First-principles data

Compound; Space group; System; Theory; Remark; Result
monoclinic ZrO2; P21/c; Co on Zr's site, charge -2, spin 3/2, about C1 symmetry, nucleus: O with 2 Zr at 1.99 to 2.07 Å and 1 Co at 2.10 Å, 2.1 Å from the atom with the most spin; hybrid DFT (HSE06); -; "a_iso(¹⁷O) -12.6 MHz; electron–nuclear dipolar coupling constant T for ¹⁷O (A∥ = A_iso + 2T) -2.24 MHz; quadrupolar coupling constant χ of oxygen-17 -1.34 MHz; asymmetry parameter η 0.37; atomic spin population (Voronoi partitioning) 0.029 electrons; l = 0 projected spin population in the atom's PAW sphere 0.004 electrons"
baddeleyite-type hafnium dioxide; -; (Mg(Hf)–Zr(Hf)) defect complex, charge -1, spin 1/2, about C1 symmetry, nucleus: O with 2 Hf at 2.16 to 2.23 Å and 1 Mg at 2.17 Å, with the most spin; r2SCAN on HSE06 geometries; "this charge is never the stable one; in a test radical the isotropic part was over 25% off the all-electron value"; "a_iso(¹⁷O) -89.4 MHz; electron–nuclear dipolar coupling constant T for ¹⁷O (A∥ = A_iso + 2T) -115 MHz"
alpha-aluminium oxide; -; (Ge(Al)–Hf(Al)) defect complex, charge -1, spin 1/2, about C3 symmetry, nucleus: O with 4 Al at 1.81 to 2.02 Å, 4.2 Å from the atom with the most spin, mean of 3 alike; r2SCAN on HSE06 geometries; in a test radical the isotropic part was over 25% off the all-electron value; "a_iso(¹⁷O) -3.89 MHz; electron–nuclear dipolar coupling constant T for ¹⁷O (A∥ = A_iso + 2T) -0.46 MHz"
ordered Hf0.5Zr0.5O2; No. 7; (Al(Hf)–C(O)) defect complex, polar orthorhombic phase, Hf and Zr in alternate (001) planes, charge 0, spin 1/2, on the O site with 2 Hf and 1 Zr at a mean 2.11 Å, about C1 symmetry, nucleus: O with 1 C at 1.47 Å, 1 Hf at 2.11 Å and 2 Zr at 2.25 to 2.78 Å, 1.47 Å from the atom with the most spin; hybrid DFT (HSE06); -; "a_iso(¹⁷O) -5.64 MHz; electron–nuclear dipolar coupling constant T for ¹⁷O (A∥ = A_iso + 2T) -10.8 MHz; quadrupolar coupling constant χ of oxygen-17 -7.25 MHz; asymmetry parameter η 0.61; atomic spin population (Voronoi partitioning) 0.064 electrons; l = 0 projected spin population in the atom's PAW sphere 0.001 electrons"
β-gallia; -; (Be(Ga)–Li(i)) defect complex, charge +1, spin 1/2, on the Ga site with 4 O at a mean 1.84 Å, about Cs symmetry, nucleus: O with 4 Ga at 1.89 to 2.11 Å, 2.63 Å from the atom with the most spin, mean of 2 alike; r2SCAN on HSE06 geometries; in a test radical the isotropic part was over 25% off the all-electron value; "a_iso(¹⁷O) -7.58 MHz; electron–nuclear dipolar coupling constant T for ¹⁷O (A∥ = A_iso + 2T) -8.96 MHz"